DFT results

The reaction Te-O + NH3 → Te-NH2 + H-O of one molecule with one Te-O bond in vitreous TeO₂ (unreacted molecule beside one Te–O bond (1.95 Å, chosen for a low saddle-point energy), Te under attack 4-fold coordinated by O, leaving O 2-fold by Te at 134° to the bond) was studied in r2SCAN+rVV10 (remark: a learned potential made the glass), where its Te···O separation of the attacked centre and the leaving atom equals 1.98 angstrom, its internuclear distance r between the attacked tellurium and the nitrogen of the attacking molecule equals 2.18 angstrom, its interatomic distance between the reacting molecule's N and the migrating H equals 1.04 angstrom and its d(O_leaving–H_transferred) equals 2.34 angstrom.